First-principles data

A defect pair of Y on the Hf site and W on the Hf site in monoclinic HfO2 [No. 14] (charge 0, spin 1/2, about C1 symmetry, nucleus: Hf with 7 O at 2.04 to 2.33 Å, 3.42 Å from the atom with the most spin) was studied in r2SCAN on HSE06 geometries (remark: hardly checked against measurements for such a metal; the isotropic part lacks core polarization), where its isotropic hyperfine coupling constant of ¹⁷⁷Hf equals 6.18 MHz and its ¹⁷⁷Hf anisotropic hyperfine parameter b (A∥ = a + 2b) equals 0.72 MHz.